DFT results

a-InGaZnO4 obtained at a quenching rate of 3 K ps⁻¹, In atom (bonded to 6 O; 3.63 Å from the defect) at an O vacancy holding two H (charge +2; as one H on metal and a hydroxyl; the missing O was bonded to 2 In and 1 Ga; nearest metals Ga at 1.9 Å, In at 2.0 Å, In at 2.3 Å, Ga at 3.3 Å and Zn at 3.6 Å) by r²SCAN (remark: such values missed their lab check, which had only other elements; a learned potential made the glass) => nuclear quadrupole interaction constant C_Q(¹¹⁵In) 197 MHz, asymmetry ηQ of the quadrupole coupling tensor 0.63